* MnRbP [P4/nmm]: r2SCAN (remark: doubtful) magnetic moment 0.78 μB/atom
* MoNiP [Pnma], Cr substituting for Mo, 1 in 8: r2SCAN-L density of states within about 0.4 eV of the Fermi energy 0.717 states/eV per atom, spin polarization near the Fermi level 4.33 %, net spin magnetic moment per cell 3.635 μB, largest on-site spin moment 2.737 μB
* RbNaMg2P2 [P4mm], neutral Rb vacancy, 24-atom cell, from the pure elements: r2SCAN+D3(BJ)-ATM E_f 2.56 eV
* Y8C3NS4 [R-3m], Cl atom occupying a S lattice site (site 2 of 2), 1 in 8: vdW-DF3-opt2 density of states within about 0.4 eV of the Fermi energy 0.194 states/eV per atom